trigonal Mg5CrAs4 (space group #164)
functional: r²SCAN+rVV10
E_form: -0.65 eV atom⁻¹

monoclinic SrY3HfN5 (space group #11)
functional: r²SCAN
E_form: -1.80 eV atom⁻¹

La3Sn (space group Pnma), no spin
functional: r²SCAN
E_form: -0.51 eV atom⁻¹

CdInSnMoO6 (space group R3)
functional: r²SCAN+U
E_form: -1.81 eV atom⁻¹

tetragonal BaMnTaO5 (space group #123)
functional: r²SCAN+U
E_form: -2.71 eV atom⁻¹

cubic TiW3N4 (space group #221)
functional: r²SCAN
E_form: -0.28 eV atom⁻¹

MgZnNiPtS4 (space group P42nm)
functional: r²SCAN
E_form: -0.82 eV atom⁻¹

monoclinic V2MoO7 (space group #4)
functional: r²SCAN+U+rVV10
E_form: -2.22 eV atom⁻¹